scattering in proportion to the density of states in r²SCAN with spin-orbit coupling predicts that KLiCd2Bi2 in P-3m1 (temperature: 300) has a S (undoped, T = 300 K, τ⁻¹ ∝ DOS) of -109 μV K⁻¹.
scattering in proportion to the density of states in PBEsol with spin-orbit coupling predicts that rock-salt LaP in Fm-3m (temperature: 300) has a S (undoped, T = 300 K, τ⁻¹ ∝ DOS) of -49 μV K⁻¹.
scattering in proportion to the density of states in r²SCAN with spin-orbit coupling predicts that KLiZn2Bi2 in P-3m1 (temperature: 300) has a S (undoped, T = 300 K, τ⁻¹ ∝ DOS) of 22 μV K⁻¹.
scattering in proportion to the density of states in r²SCAN with spin-orbit coupling gives Zr2BrCl in R3m (temperature: 300) a S (undoped, T = 300 K, τ⁻¹ ∝ DOS) of 90 μV K⁻¹.